{"formula": "gas-phase reaction Co(CO)2(NO)(PMe3) → Co(CO)(NO)(PMe3) + CO", "xc": "a collision-limit estimate on r2SCAN-D4//PBE0-D3(BJ)", "remark": "not checked against measurements; the functionals disagree widely; the program warned about an electronic state", "log10 of an upper bound on the high-pressure rate constant in s⁻¹ (200 °C)": -4.6, "log10 of an upper bound on the high-pressure rate constant in s⁻¹ (300 °C)": -0.5, "log10 of an upper bound on the high-pressure rate constant in s⁻¹ (400 °C)": 2.4}
{"formula": "Pb single atom on pristine 2D hexagonal bilayer SiO2, free-standing", "case": "TS for passing through the sheet", "xc": "r2SCAN+rVV10", "distance from the sheet's mid-plane [Å]": 1.74, "Bader charge of Pb [e]": 0.21, "Hirshfeld moment of Pb [μB]": 1.18, "net spin moment [μB]": 2, "shortest Pb-O distance [Å]": 2.59, "shortest Pb-Si distance [Å]": 2.98}
{"formula": "HfI4 on am-HfO2 with a surface OH concentration of 6.7×10¹⁴ cm⁻²", "case": "molecularly adsorbed at 0.84 per nm²", "xc": "HSE06-D3//r2SCAN+rVV10", "remark": "not checked against measurements; one small patch, and a learned potential made the glass", "adsorption energy (negative if bound) [eV]": -3.44}
{"formula": "N vacancy near the heterointerface of Al0.25Ga0.75N grown pseudomorphically on GaN(0001)", "case": "Al0.25Ga0.75N side of interface 1, which is the Ga-polar (0001) face of GaN, 6.1 Å in, 1 Al + 3 Ga nearest neighbours", "xc": "hybrid DFT (HSE06)", "remark": "one site in one model", "net spin moment (charge state +2) [μB]": 1, "shortest distance across the vacancy, Ga-Ga (charge state +2) [Å]": 3.54, "largest Hirshfeld spin of one atom, on Ga (charge state +2) [μB]": 0.16}
{"formula": "wurtzite GaN", "sg": "P63mc", "case": "Rh at an interstitial site (Rh_i), overall spin moment 2 μB when the defect charge is +1, 1 μB when it is 0", "xc": "HISS", "remark": "this method missed its lab check", "transition level above valence band (+1/0) [eV]": 2.52, "transition level below conduction band (+1/0) [eV]": 1.54}
{"formula": "SiC", "sg": "P63mc", "case": "Sc on Si's site at the stacking fault (4,1) on (0001), 4H polytype, Zhdanov numbers counted towards the Si face, charge -1, relative to its cubic site in the bulk on the polar fault's lower-energy side", "xc": "HSE06 on r2SCAN geometries (VASP)", "remark": "not checked against measurements; uncertain by about 0.005 eV from the potential step across the fault", "site energy (0.3 Å from the fault's middle towards the cation face, in cubic stacking) [eV]": 0.213, "site energy (2.2 Å from the fault's middle towards the anion face, in cubic stacking) [eV]": 0.302, "site energy (4.7 Å from the fault's middle towards the anion face, in cubic stacking) [eV]": 0.091}
{"formula": "clean (001) surface of C54-type TiSi2", "case": "reaction MoCp2H2 → MoH(C5H5)2* + H* (MoCp2H2 = bis(cyclopentadienyl)dihydridomolybdenum), cell footprint 1.57 nm²", "xc": "optB88-vdW//r2SCAN+rVV10", "remark": "not checked against measurements; a structure isn't fully relaxed; the slab has a lower form", "reaction energy (from the separated reactants to the adsorbed products) [eV]": -2.18}
{"formula": "t-Hf0.5Zr0.5O2 (space group P42/nmc) co-doped with 3.12% Al and 3.12% Ga on cation sites plus 1.56% compensating V_O per O site", "case": "0 GPa, Hf15Zr15AlGaO63 quasirandom supercell, single configuration", "xc": "DFT (r2SCAN)", "remark": "not checked against measurements; the tetragonal cell is distorted, and is tetragonal only on average; the cell is held, and may deform if free", "mean optical permittivity": 4.80}
{"formula": "surface reaction CH3NH(ads) → CH2NH(ads) + H(ads) on ScSi(010) with mixed Sc/Si termination (c < a < b)", "xc": "rev-vdW-DF2", "C-H distance in the transition state (breaking bond) [Å]": 1.97, "magnitude of the transition state's imaginary frequency (rigid slab) [cm-1]": 649, "net Bader charge on the adsorbate in the transition state [e]": -1.06, "zero-point correction to the forward barrier [eV]": -0.19}
{"formula": "single nitrogen solute atom on a substitutional site 4.2 Å below the (0001) surface of ruthenium", "case": "N moves off-site on relaxation", "xc": "RPBE on rescaled rev-vdW-DF2 geometries", "remark": "the same calculation in rev-vdW-DF2 missed its lab check on pure metals", "substitution energy (N taken from gaseous NH3 minus 3/2 H2, Ru returned to solid Ru) [eV]": 4.33}
{"formula": "amorphous oxide with a metal composition of In:Ga:Zn = 2:1:3", "case": "O atom (bonded to 1 In and 3 Zn at 1.99 to 2.05 Å), sample 2, generated by quenching, no defect introduced", "xc": "HSE06 on r2SCAN geometries", "remark": "such values missed their lab check; a learned potential made the glass", "quadrupole coupling C_Q of ¹⁷O [MHz]": -2.07}
{"formula": "gaseous SiF3(NiPr2)⁺", "case": "doublet, cation of: (diisopropylamino)trifluorosilane", "xc": "ωB97X-D3(BJ)", "Hirshfeld charge on the Si atom [e]": 0.69, "Hirshfeld charge on each F atom [e]": -0.14, "Hirshfeld charge on the diisopropylamido ligand [e]": 0.72, "Hirshfeld spin population on the Si atom": 0.04, "Hirshfeld spin population on each F atom": 0.01, "Hirshfeld spin population on the diisopropylamido ligand": 0.94}
{"formula": "the gas-phase dissociation CFCl2I⁻ → CFClI + Cl⁻", "xc": "ωB97M-V//ωB97X-D3(BJ)", "remark": "not checked against measurements", "dissociation energy at 0 K [eV]": 1.18}
{"formula": "amorphous InGaZnO4 cooled from the melt at 270 K/ps", "case": "O atom (bonded to 1 Ga and 3 Zn; 3.98 Å from the defect) at interstitial H (charge -1; as H on metal; nearest metals Zn at 1.7 Å, In at 1.9 Å, Ga at 2.9 Å, In at 3.1 Å and Ga at 3.5 Å)", "xc": "DFT (r2SCAN)", "remark": "not checked against measurements; a learned potential made the glass; usually not the lowest form at this charge; includes a lasting rearrangement of the glass; without the cell's charged background, about 0.2 eV higher per unit of positive charge; with the core hole its sign may differ", "initial-state O 1s binding-energy shift (relative to its element's mean in the defect-free film) [eV]": -0.63, "initial-state O 1s binding-energy shift (relative to the same atom without the defect) [eV]": 0.06}
{"formula": "(2×1)-reconstructed Ge(100) surface with each dimer atom capped by one H", "case": "adsorbed product of the step Ge-H* + MoO2Cl2 → Ge-MoO2Cl* + HCl, adsorption density 0.78 nm⁻²", "xc": "r2SCAN on r2SCAN+rVV10 geometries", "remark": "the product may have lower forms", "shift of the vacuum level by the adsorbate (relative to the adsorbate-free surface) [eV]": 0.46}
{"formula": "NH3 adsorbed on Al/Co-terminated CoAl(110)", "xc": "detailed balance with unit sticking on RPBE//rev-vdW-DF2", "remark": "the same calculation in rev-vdW-DF2 missed its lab check on binding energies", "log10 of the desorption rate constant in s⁻¹ (200 °C)": 11.3, "log10 of the desorption rate constant in s⁻¹ (300 °C)": 12.0, "log10 of the desorption rate constant in s⁻¹ (400 °C)": 12.5}
{"formula": "the gas-phase dissociative ionization e⁻ + Mg(NH2)(OtBu) → Mg(OtBu)⁺ (rearranged) + NH2 + 2 e⁻", "xc": "B2GP-PLYP-D3(BJ)//ωB97X-D3(BJ)", "remark": "not checked against measurements", "thermochemical threshold energy at 0 K [eV]": 10.62}
{"formula": "beta-Si3N4", "sg": "P63/m", "case": "Pt-for-Si substitution (PtSi), charge 0, atom: Si with 4 N at 1.71 to 1.81 Å, 3.5 Å from the defect", "xc": "PBEsol ΔSCF on r2SCAN geometries", "remark": "such values missed their lab check; the frozen core may make Si's shifts 10 to 20% too large", "core-level Si 2p binding-energy shift (relative to the perfect crystal) [eV]": 0.33}
{"formula": "perovskite (SrTiO3)_4 containing 1 substitutional Hf at Ti positions", "case": "(001) layer biaxially strained by +2%, P1 space group, pseudocubic a axis no longer than b", "xc": "PBEsol on r2SCAN+rVV10 geometries", "remark": "not checked against measurements; for one orientation of the dopants", "mean Born effective charge of Sr along a [e]": 2.57, "mean Born effective charge of Sr along b [e]": 2.57, "mean Born effective charge of Sr along c [e]": 2.49, "mean Born effective charge of Hf along a [e]": 6.35, "mean Born effective charge of Hf along b [e]": 6.35, "mean Born effective charge of Hf along c [e]": 6.44}
{"formula": "a shorted capacitor of polar (Pca21) HfO2 (001) between W-ended WN(0001) electrodes", "case": "8 cation planes thick, NiAs-type WN strained to fit the film, abrupt single-domain model, polarization counted from cubic fluorite", "xc": "PBEsol on r2SCAN+rVV10 geometries", "remark": "the same calculation in r2SCAN+rVV10 missed its lab check; the electrode is strained by up to 6.7%; includes any change in the interface's bonding", "change in the electron barrier on polarization switching (pointing away from the electrode minus toward it) [eV]": -0.38}
{"formula": "monoclinic Ga2O3", "case": "Cu-for-Ga substitution (CuGa), charge -1, spin 1/2, on the Ga site with 6 O at a mean 2.00 Å, about C1 symmetry, nucleus: O with 2 Ga at 1.82 Å and 1 Cu at 1.95 Å, 1.95 Å from the atom with the most spin", "xc": "hybrid DFT (HSE06)", "principal ¹⁷O hyperfine value (smallest in size) [MHz]": -50.5, "principal ¹⁷O hyperfine value (middle in size) [MHz]": -50.6, "principal ¹⁷O hyperfine value (largest in size) [MHz]": -75.5, "core-polarization part of the isotropic ¹⁷O hyperfine coupling [MHz]": 5.33}
{"formula": "Y,Sc-codoped polar orthorhombic (Pca2_1) ZrO2 with Y on 3.12% and Sc on 3.12% of the cation sites and compensating vacancies on 1.56% of the O sites", "case": "zero external stress, single Zr30YScO63 SQS cell, concerted ferroelectric switching by O migration across the cation layers via Pbcm", "xc": "HSE06 on r2SCAN+rVV10 geometries", "remark": "not checked against measurements", "switching barrier [meV per formula unit]": 163.5}
{"formula": "a Si dangling bond (backed by two Si and one O) with added O near the interface of HfO2 on Si(001)", "case": "0.5 Å into the Si from interface 1, the upper (001) face of Si against HfO2", "xc": "HISS", "remark": "one site in one model; the site was built around H, so may be tight; a lower structure may be missing; the passivant also bonds to other atoms; not checked against measurements", "passivation reaction energy (negative if exothermic) exchanging atoms with O2 molecules (Fermi level at mid-gap of Si) [eV]": -3.69, "passivation reaction energy (negative if exothermic) from H2O, releasing H2 (Fermi level at mid-gap of Si) [eV]": -0.93}
{"formula": "zinc blende GaAs", "case": "Re-for-Ga substitution (ReGa), overall spin moment 1 μB when the defect charge is +1, 0 μB when it is 0", "xc": "hybrid DFT (HSE06)", "remark": "such energies were too low in their lab check", "vertical emission energy if radiative (electron capture at charge +1) [eV]": 1.00, "vertical photoionization energy (electron release from charge 0) [eV]": 1.15, "vertical emission energy if radiative (hole capture at charge 0) [eV]": 0.20, "vertical photoionization energy (hole release from charge +1) [eV]": 0.35}